Calculated properties

Within BEEF-vdW, a (100) slab of KScRu2O6 (Imm2) (11.3 Å film) is found to have a magnetic moment per atom of 0.4 μB/atom.
Within r2SCAN meta-GGA, a (100) slab of RbCrCl3 (C2/c) (12.0 Å film) (remark: not the ground state) is found to have a magnetic moment per atom of 0.8 μB/atom.
Within r2SCAN meta-GGA, CoS2O6F2 (P-3) is found to have a magnetic moment per atom of 0.3 μB/atom.
Within LDA (VWN), Np2AsP (P4/mmm) is found to have a magnetic moment per atom of 1.9 μB/atom.